At the r2SCAN+rVV10 level, an atomically thin sheet of GaTe (remark: doubtful: the result may have an error that comes from the set-up or the analysis) shows a me* of 0.27 m₀. According to r2SCAN, Rb2PtI6 [Fm-3m] has a me* of 0.36 m₀. According to r2SCAN, GeSi2O6 [C2] has a me* of 0.52 m₀. At the rev-vdW-DF2 level, ordered SnS0.5Se0.5 [Pmn2_1] (biaxially strained by +3% in the (010) plane) shows a me* of 0.24 m₀. At the rev-vdW-DF2 level, ordered Sn0.25Ge0.75Se [Pm] shows a me* of 0.22 m₀. According to PBEsol, La2ScInO6 [P2_1/c] (biaxially strained by -1.2% in the (001) plane) (remark: doubtful) has a me* of 0.93 m₀. According to LDA, Zr2N2S [P63/mmc] (+1.5% uniaxial strain along [1-100]) has a me* of 0.43 m₀. According to r2SCAN, Ta3VSe10 [Amm2] (remark: doubtful) has a me* of 1.74 m₀. At the PBE level, HfZr2O6 [C2] (uniaxial ε_[001] = -3%, ε⊥ = 0) shows a me* of 0.63 m₀. According to WC, ordered CaZr0.5Ti0.5O3 [Amm2] (remark: doubtful: it relaxed to a cell whose proportions differ from the given one's by over 8%) has a me* of 0.74 m₀. At the PBEsol level, YSi2NbO8 [I-4] (biaxially strained by +0.75% in the (100) plane) (remark: doubtful: the k-points may have missed a band edge, or a crossing of bands) shows a me* of 5.09 m₀. According to r2SCAN, ordered Ge0.4Si0.6 [C2/m] (remark: doubtful) has a me* of 0.26 m₀.